Relaxed structures from a DFT study of pyridine adsorbed on bare β-Si3N4(10-10)

They can include metastable forms and reference structures, such as a clean host or a free molecule. Learned potentials proposed many of the starting structures, and made any amorphous part.

A slab (C5H17N49Si36), relaxed in r2SCAN+rVV10 with the first 48 atoms held:
107
Lattice="11.5584 0 0 -1.5723 11.451 0 0 0 27" pbc="T T F"
H 10.957 0.417 5
H 8.768 2.325 5
H 6.58 4.234 5
H 4.391 6.143 5
H 2.203 8.051 5
H 0.014 9.96 5
H 4.838 0.961 6.159
H 2.649 2.869 6.159
H 0.461 4.778 6.159
H 9.831 6.686 6.159
H 7.642 8.595 6.159
H 5.454 10.504 6.159
Si 10.872 0.317 6.477
Si 8.683 2.225 6.477
Si 6.495 4.134 6.477
Si 4.306 6.042 6.477
Si 2.118 7.951 6.477
Si -0.071 9.859 6.477
N 5.232 0.477 6.955
N 9.247 0.663 6.975
N 3.044 2.386 6.955
N 7.058 2.571 6.975
N 0.855 4.294 6.955
N 4.87 4.48 6.975
N 10.225 6.203 6.955
N 2.681 6.388 6.975
N 8.037 8.111 6.955
N 0.493 8.297 6.975
N 5.848 10.02 6.955
N 9.863 10.205 6.975
N 0.355 1.511 7.179
N 9.725 3.42 7.179
N 7.536 5.328 7.179
N 5.348 7.237 7.179
N 3.159 9.145 7.179
N 0.971 11.054 7.179
Si 1.998 1.187 7.629
Si -0.191 3.095 7.629
Si 9.18 5.003 7.629
Si 6.991 6.912 7.629
Si 4.803 8.82 7.629
Si 2.614 10.729 7.629
Si 6.138 1.516 7.997
Si 3.95 3.425 7.997
Si 1.761 5.333 7.997
Si -0.427 7.242 7.997
Si 8.943 9.15 7.997
Si 6.754 11.059 7.997
N 7.258 0.616 8.906
N 5.084 2.512 8.904
N 2.869 4.416 8.902
N 0.7 6.321 8.9
N 10.058 8.241 8.906
N 7.897 10.153 8.904
N 4.988 9.007 9.34
N 2.152 1.337 9.365
N 9.333 5.154 9.365
N -0.212 3.049 9.475
N 6.967 6.864 9.468
N 2.592 10.681 9.468
Si 3.396 0.625 10.399
Si 1.288 2.478 10.403
Si 10.576 4.456 10.404
Si 8.455 6.294 10.398
Si 6.163 8.258 10.398
Si 4.083 10.072 10.397
Si 5.193 2.673 10.649
Si 3.028 4.582 10.641
Si 0.848 6.486 10.639
Si 7.997 10.293 10.648
Si 7.399 0.731 10.651
Si 10.218 8.368 10.651
Si 10.274 1.824 10.822
Si 5.883 5.664 10.812
Si 1.544 9.448 10.811
N 9.164 0.565 10.875
N 4.787 4.39 10.866
N 0.418 8.2 10.865
N 6.911 2.4 11.012
N 2.543 6.225 11.005
N 9.718 10.033 11.012
Si 7.972 3.611 11.272
N 5.197 7.104 11.343
N 3.065 8.962 11.34
Si -0.773 11.238 11.272
N 0.253 1.346 11.361
N 4.257 1.57 11.382
N 9.592 3.282 11.363
N 2.092 3.475 11.385
N 7.422 5.165 11.352
N -0.106 5.393 11.382
N 9.27 7.276 11.384
N 7.055 9.191 11.377
N 0.842 10.904 11.353
N 4.881 11.084 11.38
Si 3.557 7.377 11.648
H 2.042 5.653 13.386
N 3.413 7.209 13.493
H 4.777 8.758 13.7
C 2.606 6.293 14.062
C 4.154 8.051 14.242
C 2.52 6.196 15.437
C 4.103 7.994 15.617
H 1.866 5.454 15.871
C 3.276 7.055 16.223
H 4.706 8.678 16.198
H 3.222 6.994 17.303

A slab (C5H17N49Si36), relaxed in r2SCAN+rVV10 with the first 48 atoms held:
107
Lattice="11.5584 0 0 -1.5723 11.451 0 0 0 27" pbc="T T F"
H 10.957 0.417 5
H 8.768 2.325 5
H 6.58 4.234 5
H 4.391 6.143 5
H 2.203 8.051 5
H 0.014 9.96 5
H 4.838 0.961 6.159
H 2.649 2.869 6.159
H 0.461 4.778 6.159
H 9.831 6.686 6.159
H 7.642 8.595 6.159
H 5.454 10.504 6.159
Si 10.872 0.317 6.477
Si 8.683 2.225 6.477
Si 6.495 4.134 6.477
Si 4.306 6.042 6.477
Si 2.118 7.951 6.477
Si -0.071 9.859 6.477
N 5.232 0.477 6.955
N 9.247 0.663 6.975
N 3.044 2.386 6.955
N 7.058 2.571 6.975
N 0.855 4.294 6.955
N 4.87 4.48 6.975
N 10.225 6.203 6.955
N 2.681 6.388 6.975
N 8.037 8.111 6.955
N 0.493 8.297 6.975
N 5.848 10.02 6.955
N 9.863 10.205 6.975
N 0.355 1.511 7.179
N 9.725 3.42 7.179
N 7.536 5.328 7.179
N 5.348 7.237 7.179
N 3.159 9.145 7.179
N 0.971 11.054 7.179
Si 1.998 1.187 7.629
Si -0.191 3.095 7.629
Si 9.18 5.003 7.629
Si 6.991 6.912 7.629
Si 4.803 8.82 7.629
Si 2.614 10.729 7.629
Si 6.138 1.516 7.997
Si 3.95 3.425 7.997
Si 1.761 5.333 7.997
Si -0.427 7.242 7.997
Si 8.943 9.15 7.997
Si 6.754 11.059 7.997
N 7.254 0.598 8.904
N 5.082 2.521 8.923
N 2.879 4.412 8.906
N 0.704 6.338 8.906
N 10.081 8.258 8.928
N 7.871 10.137 8.907
N 9.345 5.171 9.343
N 2.125 1.3 9.373
N 7.104 7.006 9.378
N 2.732 10.848 9.376
N -0.23 3.027 9.467
N 4.765 8.759 9.469
Si 3.407 0.575 10.346
Si 8.396 6.25 10.341
Si 1.263 2.458 10.402
Si 10.523 4.429 10.395
Si 6.262 8.178 10.405
Si 3.995 10.161 10.404
Si 7.397 0.738 10.647
Si 5.177 2.595 10.678
Si 2.994 4.561 10.653
Si 0.828 6.431 10.652
Si 10.133 8.308 10.684
Si 7.974 10.296 10.653
Si 10.252 1.834 10.79
Si 3.696 7.533 10.816
N 9.155 0.561 10.871
N 2.587 6.277 10.88
N 4.708 4.284 11.012
N 0.314 8.091 11.035
N 9.687 9.999 11.031
N 6.884 2.365 11.056
Si 5.796 5.5 11.155
Si 1.39 9.306 11.217
Si -0.807 11.223 11.214
N 0.227 1.324 11.343
N 9.553 3.268 11.325
N 7.394 5.11 11.322
N 5.229 7.044 11.348
N 0.814 10.862 11.343
N 4.212 1.503 11.399
N 2.037 3.477 11.382
N -0.11 5.325 11.375
N 9.187 7.202 11.397
N 3.005 8.987 11.356
N 7.026 9.204 11.383
N 4.906 11.064 11.379
Si 7.92 3.525 11.639
H 6.488 1.867 13.511
N 7.833 3.444 13.493
H 9.183 5.021 13.572
C 7.064 2.544 14.136
C 8.593 4.331 14.171
C 7.036 2.512 15.518
C 8.597 4.338 15.548
H 6.413 1.782 16.014
H 9.212 5.058 16.07
C 7.809 3.418 16.23
H 7.8 3.408 17.313

A slab (C5H17N49Si36), relaxed in r2SCAN+rVV10 with the first 48 atoms held:
107
Lattice="11.5584 0 0 -1.5723 11.451 0 0 0 27" pbc="T T F"
H 10.957 0.417 5
H 8.768 2.325 5
H 6.58 4.234 5
H 4.391 6.143 5
H 2.203 8.051 5
H 0.014 9.96 5
H 4.838 0.961 6.159
H 2.649 2.869 6.159
H 0.461 4.778 6.159
H 9.831 6.686 6.159
H 7.642 8.595 6.159
H 5.454 10.504 6.159
Si 10.872 0.317 6.477
Si 8.683 2.225 6.477
Si 6.495 4.134 6.477
Si 4.306 6.042 6.477
Si 2.118 7.951 6.477
Si -0.071 9.859 6.477
N 5.232 0.477 6.955
N 9.247 0.663 6.975
N 3.044 2.386 6.955
N 7.058 2.571 6.975
N 0.855 4.294 6.955
N 4.87 4.48 6.975
N 10.225 6.203 6.955
N 2.681 6.388 6.975
N 8.037 8.111 6.955
N 0.493 8.297 6.975
N 5.848 10.02 6.955
N 9.863 10.205 6.975
N 0.355 1.511 7.179
N 9.725 3.42 7.179
N 7.536 5.328 7.179
N 5.348 7.237 7.179
N 3.159 9.145 7.179
N 0.971 11.054 7.179
Si 1.998 1.187 7.629
Si -0.191 3.095 7.629
Si 9.18 5.003 7.629
Si 6.991 6.912 7.629
Si 4.803 8.82 7.629
Si 2.614 10.729 7.629
Si 6.138 1.516 7.997
Si 3.95 3.425 7.997
Si 1.761 5.333 7.997
Si -0.427 7.242 7.997
Si 8.943 9.15 7.997
Si 6.754 11.059 7.997
N 7.272 0.618 8.939
N 5.063 2.499 8.94
N 2.87 4.404 8.939
N 0.679 6.316 8.938
N 10.079 8.252 8.939
N 7.898 10.171 8.936
N 7.107 7.021 9.348
N 4.924 8.926 9.348
N 2.079 1.246 9.379
N -0.114 3.163 9.377
N 9.239 5.065 9.382
N 2.704 10.784 9.378
Si 3.357 0.481 10.326
Si 1.169 2.421 10.322
Si 10.508 4.319 10.326
Si 8.25 6.193 10.344
Si 6.043 8.007 10.337
Si 3.945 9.953 10.339
Si 7.285 0.641 10.684
Si 5.104 2.611 10.7
Si 2.986 4.523 10.709
Si 0.788 6.364 10.696
Si 10.109 8.26 10.684
Si 7.892 10.151 10.676
N 8.997 0.365 11.098
N 6.817 2.29 11.095
N 4.653 4.215 11.115
N 2.44 6.132 11.097
N 0.248 8.015 11.098
N 9.609 9.917 11.095
Si 10.071 1.595 11.184
Si 7.869 3.544 11.186
Si 1.358 9.213 11.226
Si -0.863 11.136 11.178
N 0.14 1.247 11.296
N 9.499 3.147 11.29
N 7.295 5.072 11.336
N 5.087 6.926 11.28
N 2.957 8.857 11.331
N 0.755 10.777 11.295
N 4.174 1.422 11.395
N 1.984 3.361 11.386
N -0.242 5.266 11.395
N 9.116 7.155 11.388
N 6.924 9.014 11.364
N 4.774 10.941 11.388
Si 3.489 7.266 11.815
Si 5.646 5.403 11.862
N 3.434 7.072 13.541
C 5.52 5.333 13.767
C 3.131 5.713 13.924
C 4.125 4.847 14.086
H 2.083 5.474 14.051
H 6.285 4.658 14.16
C 4.639 7.558 14.164
C 5.671 6.73 14.315
H 3.948 3.824 14.394
H 4.641 8.601 14.456
H 6.591 7.044 14.79

A slab (C5H17N49Si36), relaxed in r2SCAN+rVV10 with the first 48 atoms held:
107
Lattice="11.5584 0 0 -1.5723 11.451 0 0 0 27" pbc="T T F"
H 10.957 0.417 5
H 8.768 2.325 5
H 6.58 4.234 5
H 4.391 6.143 5
H 2.203 8.051 5
H 0.014 9.96 5
H 4.838 0.961 6.159
H 2.649 2.869 6.159
H 0.461 4.778 6.159
H 9.831 6.686 6.159
H 7.642 8.595 6.159
H 5.454 10.504 6.159
Si 10.872 0.317 6.477
Si 8.683 2.225 6.477
Si 6.495 4.134 6.477
Si 4.306 6.042 6.477
Si 2.118 7.951 6.477
Si -0.071 9.859 6.477
N 5.232 0.477 6.955
N 9.247 0.663 6.975
N 3.044 2.386 6.955
N 7.058 2.571 6.975
N 0.855 4.294 6.955
N 4.87 4.48 6.975
N 10.225 6.203 6.955
N 2.681 6.388 6.975
N 8.037 8.111 6.955
N 0.493 8.297 6.975
N 5.848 10.02 6.955
N 9.863 10.205 6.975
N 0.355 1.511 7.179
N 9.725 3.42 7.179
N 7.536 5.328 7.179
N 5.348 7.237 7.179
N 3.159 9.145 7.179
N 0.971 11.054 7.179
Si 1.998 1.187 7.629
Si -0.191 3.095 7.629
Si 9.18 5.003 7.629
Si 6.991 6.912 7.629
Si 4.803 8.82 7.629
Si 2.614 10.729 7.629
Si 6.138 1.516 7.997
Si 3.95 3.425 7.997
Si 1.761 5.333 7.997
Si -0.427 7.242 7.997
Si 8.943 9.15 7.997
Si 6.754 11.059 7.997
N 7.275 0.62 8.94
N 5.064 2.501 8.94
N 2.868 4.402 8.94
N 0.681 6.318 8.939
N 10.08 8.253 8.939
N 7.896 10.168 8.936
N 7.097 7.012 9.345
N 4.921 8.919 9.347
N 2.064 1.235 9.378
N -0.116 3.154 9.375
N 9.251 5.079 9.384
N 2.714 10.799 9.38
Si 3.349 0.48 10.328
Si 1.16 2.41 10.315
Si 10.508 4.314 10.329
Si 8.247 6.195 10.347
Si 6.035 7.995 10.325
Si 3.946 9.952 10.345
Si 7.278 0.62 10.689
Si 5.084 2.61 10.703
Si 3.002 4.538 10.701
Si 0.785 6.341 10.701
Si 10.091 8.255 10.687
Si 7.901 10.158 10.672
N 8.999 0.36 11.1
N 6.795 2.27 11.106
N 4.658 4.224 11.113
N 2.445 6.131 11.098
N 0.229 7.992 11.11
N 9.608 9.923 11.092
Si 10.068 1.592 11.186
Si 7.85 3.525 11.191
Si 1.342 9.192 11.229
Si -0.861 11.139 11.173
N 0.14 1.251 11.305
N 9.483 3.139 11.278
N 7.292 5.061 11.331
N 5.088 6.929 11.287
N 2.944 8.85 11.322
N 0.752 10.762 11.287
N 4.082 1.487 11.389
N 1.998 3.356 11.387
N -0.181 5.195 11.392
N 9.049 7.203 11.384
N 6.933 9.003 11.365
N 4.811 10.896 11.385
Si 3.489 7.269 11.819
Si 5.651 5.406 11.866
N 3.437 7.081 13.545
C 5.527 5.341 13.77
C 3.137 5.722 13.934
C 4.132 4.856 14.094
H 2.09 5.483 14.069
H 6.291 4.668 14.165
C 4.645 7.569 14.162
C 5.678 6.741 14.312
H 3.956 3.836 14.408
H 4.648 8.613 14.449
H 6.599 7.057 14.784
